Simulation summary

CeO2 (Fm-3m), fluorite-type structure, in shear on (001) along [100], other stresses relaxed by RPBE (remark: not checked against measurements; in r2SCAN an instability sets in before the peak) -> engineering shear strain γm corresponding to the stress maximum 38.5 %
reaction of the F⁻ anion with SiF3–NHSi(CH3)3 (model compound for SiCN) that cleaves the Si–N linkage in water, microsolvated by 3 extra waters, 1 mol/L etchant, associative route by ωB97M-V/SMD//B3LYP-D4 (remark: this method missed its lab check; ωB97M-V's Si-N barriers are far below those from measured etch rates) -> maximum Gibbs energy rise from the reactants or any minimum to a later transition state at 25 °C 45.7 kJ/mol, log₁₀(k_TST/s⁻¹) per bond (25 °C, [etchant] = 1 M) 4.8, log10 k_Eyring (second order, per bond, k in L mol⁻¹ s⁻¹, dilute limit, 25 °C) 7.8
bare Ir(111), band of the antisymmetric deformation of CH3 bonded to Al (2 modes per cell) at the reacting site before the step Cl* + AlMe2* → AlMe2Cl (earlier: AlMe2Cl monomer dissociates at its bond to Cl), 1.0 nm² cell by GGA-PBEsol (remark: such values missed their lab check in r2SCAN+rVV10) -> harmonic vibrational frequency (intensity-weighted average) 1365 cm-1
dried amorphous SiO2, with strained, exposed Si and 1.4 free OH per nm², O atom (bonded to C and Si; one of 3 alike) of intact adsorbed Si(OEt)4, coverage 0.69 per nm² by r²SCAN+rVV10 (remark: one small patch, and a learned potential made the glass; the surface is metastable, as it has a lower form; at best metastable, as a reacted form is lower) -> bonded O–C distance 1.44 Å, bonded O–Si distance 1.61 Å, height z (z = 0 at the top heavy atom of the adsorbate-free surface) 2.0 Å
bare α-Al2O3(0001), surface Al atom (bonded to 3 O, and to F of the adsorbate; 0.3 Å above the adsorbate-free surface's top heavy atom; one of 3 alike) beside the adsorbed product of the step WF5* → WF4* + F* (earlier: WF6 dissociates at its bond to F), coverage 0.73 per nm² by HSE06 ΔSCF on r²SCAN+rVV10 geometries (remark: its lab check passed, but had no case like this; its calibration, in a metal, may not carry over; the product may have lower forms) -> Al 2p3/2 BE (vs. E_vac of the adsorbate-free surface, one-point calibration to experiment) 79.40 eV
H-terminated Si(001)-(2×1), band of the Ge-B stretch of BH2 bonded to Ge and Si (mixed with the twist of BH2 bonded to Ge and Si; one mode per cell) at the reacting site after the step BH3(g) + H* → BH2* + H2(g) (at a surface Ge atom next to Si), 2.4 nm² surface cell by rev-vdW-DF2 (remark: the product may have lower forms) -> vibrational frequency in the harmonic approximation 609 cm-1
4H-SiC (P63mc) with Pb on 1.56% of the C sites (7.6×10²⁰ cm⁻³), periodic array of neutral dopants, site beside 4 Si (hexagonal), at the undoped r2SCAN lattice, site symmetry 3m, no spin-orbit coupling by LAK on r²SCAN geometries (remark: not checked against measurements; another form is close in energy, and other methods may prefer it) -> dopant-induced VB edge shift (host-core reference) -0.133 eV, spectral weight PKm(k) of the valence band edge state 83 %, proportion of the VBM wavefunction residing on Pb 1.1 %, energy shift of the bottom of the conduction band on doping, with the cores of the host atoms lined up -0.047 eV, unfolded spectral weight of the conduction band minimum 88 %, proportion of the CBM wavefunction residing on Pb 2.2 %
free-standing TiO2 in the rutile structure (P42/mnm, (110) slab, thickness = 6 cation layers), 2×1, bare, 2 Dy for Ti and 1 O vacancy per cell (38 Å²), dopants in the cation layer just beneath the outermost one by one-shot HSE06 on r²SCAN+rVV10 orbitals and geometries (remark: the same calculation in r2SCAN+rVV10 missed its lab check) -> segregation energy of dysprosium relative to the middle of the film, negative if favourable -0.258 eV per Dy
amorphous Ga-Zn-O with Ga:Zn = 1:2, O atom (bonded to 1 Ga and 2 Zn; 3.38 Å from the defect) at interstitial H (charge -1; as H on metal; nearest metals Zn at 1.7 Å, Zn at 1.7 Å, Zn at 2.6 Å, Ga at 2.7 Å and Zn at 2.7 Å) by LAK on r²SCAN geometries (remark: such values missed their lab check; a learned potential made the glass; usually not the lowest form at this charge) -> ¹⁷O QCC (C_Q) 4.59 MHz
vacancy-compensated La-doped Pca2₁ HfO2 (La on 12.5% of cation sites, vacancies on 3.12% of O sites) with the dopants filling adjacent cation planes normal to b in turn, Hf28La4O62 simulation cell under stress-free conditions, homogeneous 180° switching with the roles of the ferroelectric and spacer layers reversed by LDA (remark: not checked against measurements) -> ΔEsw (switching barrier) 58.8 meV per formula unit, energy of the polarization-reversed state with respect to the starting state, for a fixed dopant arrangement 33.8 meV per formula unit, Ps along c (ΔP/2) 42.3 μC/cm²
dissociation of BH2N(C(CH3)(NCH3))(CH3)* into Me-amd* and BH2* on Ru(10-15), Me-amd: N,N'-dimethylacetamidinate by r²SCAN+rVV10//rev-vdW-DF2 (remark: the same calculation in rev-vdW-DF2 missed its lab check; a lower, chelated state may have been missed) -> reaction barrier measured from the adsorbed reactant 0.80 eV
hydroxylated rutile SnO2(110), with 4.7 terminal OH and 4.7 bridging OH per nm², ordered monolayer of the silanetriol C18H40O3Si (O-H* + R-Si(OH)3 → O-Si(OH)2R* + H2O, R = octadecyl) by rev-vdW-DF2 (remark: not checked against measurements; sensitive to the slab's thickness; the silanes aren't cross-linked; a small difference, which magnifies errors) -> incremental reaction energy per added molecule (3.11 → 4.66 nm⁻², negative if exothermic) -1.3 eV
reaction Al(CH3CH(CH2)CH3)2(acac)* → Al(CH3CH(CH2)CH3)(acac)* + CH3CH(CH2)CH3* on Al/Cu-terminated θ-CuAl2(101), acac: acetylacetonate by harmonic transition-state theory on r²SCAN+rVV10//rev-vdW-DF2 (remark: the same calculation in rev-vdW-DF2 missed its lab check on barriers) -> log10(k1/s⁻¹), forward step, T = 200 °C 9.4, log10(k1/s⁻¹), forward step, T = 300 °C 10.0, log10(k1/s⁻¹), forward step, T = 400 °C 10.4, log10 kb (s⁻¹ per site, unit coverages) at 300 °C 1.5, log10 of the probability of reaction per surface impingement from the gas at 300 °C -0.1
antipolar orthorhombic (Pbca) HfO2 with Mg on 3.12% of the cation sites and Ta on 6.25% of the cation sites, stress-free, one quasi-random Hf29Ta2MgO64 cell by r²SCAN (remark: not checked against measurements) -> shortest edge length of the pseudo-cubic unit cell 4.994 Å, intermediate pseudocubic lattice parameter 5.053 Å, length of the longest pseudocubic cell edge 5.218 Å
carbon on the oxygen site with added hydrogen near the interface of a-Al2O3 on a-InGaZnO4, 1.2 Å deep in a-InGaZnO4, measured from interface 1 by HSE (remark: one site in one model; the passivant doesn't stay bonded at the defect; its depth differs with its charge; this method missed its lab check) -> isotropic part of the C-13 hyperfine tensor on the atom with the most spin, charge state +6 561.2 MHz
H_i near the nitrided SiO2/4H-SiC(11-20) interface, 3.7 Å into 4H-SiC from interface 1, configuration with 1 C + 1 Si neighbours in the +1 state and 3 Si neighbours in the -1 state by TASK (remark: one site in one model; the same calculation in HSE06 missed its lab check) -> effective U for charge state 0 -1.41 eV
bixbyite In2O3, Si(O), q = +4, Si relaxed into a vacancy–Si_i-like complex, phonon–electron scattering omitted, n_def = 1 × 10^20 cm^-3 by r²SCAN + T-matrix and Boltzmann transport (remark: this method missed its lab check on dopants that give free carriers; the defect's scattering is probably a little low) -> lattice contribution to the thermal conductivity at 200 K 8.50 W/(m K), lattice contribution to the thermal conductivity at 400 K 5.34 W/(m K), lattice contribution to the thermal conductivity at 600 K 4.15 W/(m K)
Si–N bond-breaking step in the wet etching of SiCN (modeled by the Si(CH3)(NH2)2-NHSiH3 cluster) by aqueous HF with H3PO4, with 3 extra water molecules treated explicitly, 1 mol L⁻¹ preassembled etchant, via an associative pathway by r²SCAN-D4/SMD//B3LYP-D4 (remark: this method missed its lab check) -> ΔG(TS4) vs. separated reactants (Si–N cleavage, 25 °C) -73.0 kJ/mol, G(product complex) − G(separated reactants) at 25 °C -127.5 kJ/mol
oxygen vacancy (V_O) in the vicinity of the β-Ga2O3(-201)/amorphous Al2O3 interface, distance to interface 1 = 3.7 Å, in a-Al2O3, Al coordination number 3 by HSE (remark: one site in one model) -> total spin magnetic moment (q = 0) 0.00 μB, shortest distance between Al atoms on opposite sides of the vacancy, charge state 0 3.02 Å
β-Si3N4(0001) surface terminated with 6.0 NH2 and 6.0 NH per nm², band of the antisymmetric stretch of H bonded to two B (one mode per cell) at the reacting site after the step N-H* + B2H6 → N-B2H5* + H2, 1.5 nm² surface cell by r²SCAN+rVV10 (remark: such values missed their lab check in r2SCAN+rVV10; the product may have lower forms) -> vibrational frequency in the harmonic approximation 1704 cm-1, vibrational wavenumber in the harmonic approximation with hydrogen exchanged for deuterium 1230 cm-1
(100) surface of aluminum, initially bare, with 0.8 oxygen atoms added per square nanometer, recoil ejection of O from the surface, outermost surface O, 3-fold coordinated to Al, kicked straight out along the normal, lateral cell area 1.27 nm², 0 K by PBEsol on r²SCAN geometries (remark: the same calculation in r2SCAN missed its lab check on differences between elements' cohesive energies) -> unrelaxed removal energy of neutral O (all atoms fixed) 7.79 eV
aqueous reaction Si(NH2)(OH)2-NHSiH3 + HF + H3O⁺ (Si–N cleavage, silicon nitride cluster model), with 3 extra water molecules treated explicitly, 1 mol L⁻¹ preassembled etchant, via an associative pathway by ωB97M-V/SMD//B3LYP-D4 (remark: this method missed its lab check; probably overstates the barrier, as another protonated group would leave first; rough, as its top isn't a saddle; ωB97M-V's Si-N barriers are far below those from measured etch rates) -> maximum Gibbs energy rise from the reactants or any minimum to a later transition state at 25 °C 26.5 kJ/mol, base-10 logarithm of the per-bond Eyring rate in s⁻¹ at 25 °C and a pre-associated etchant concentration of 1 mol L⁻¹ 8.1
W (Im-3m), randomly distributed substitutional F on W sites, 12.0 defects per 100 lattice sites by GGA-PBEsol (remark: the lattice partly rebuilt itself on relaxing) -> root-mean-square displacement of atoms from their ideal lattice positions 0.43 Å, maximum principal strain across cells, referenced to the volume-matched perfect crystal, with an uncertainty of up to 2 percentage points 0.5 %
a-In–Ga–Zn–O with cation ratio In:Ga:Zn = 1:3:2, Zn atom (neighbours O at 1.93, 1.94 and 2.13 Å; H at 1.68 Å; nearest metal Ga at 2.98 Å; 1.68 Å from the defect) at an O vacancy holding one H (charge +1; as H on metal; the missing O was bonded to 2 In, 1 Ga and 1 Zn; nearest metals In at 2.0 Å, Zn at 2.1 Å, In at 2.4 Å, Ga at 3.0 Å and Ga at 3.3 Å) by LAK ΔSCF on r²SCAN geometries (remark: not checked against measurements; a learned potential made the glass; without the cell's charged background, about 0.2 eV higher per unit of positive charge) -> Zn 2p binding energy relative to the average for zinc in the defect-free film 0.33 eV